* monoclinic ZrO2 in P21/c, Cl on O's site next to N on O's site, charge +3, spin 1/2, on the O site with 3 Zr at a mean 2.09 Å and the O site with 3 Zr at a mean 2.09 Å, about C1 symmetry, nucleus: Zr with 7 O at 2.07 to 2.29 Å, 3.02 Å from the atom with the most spin: HSE (remark: the isotropic part is numerically unsure by about 3 MHz; the isotropic part lacks core polarization) ⁹¹Zr principal hyperfine coupling constant of smallest magnitude -9.05 MHz, ⁹¹Zr principal hyperfine coupling constant of intermediate magnitude -9.21 MHz, ⁹¹Zr hyperfine interaction tensor eigenvalue of greatest magnitude -14.5 MHz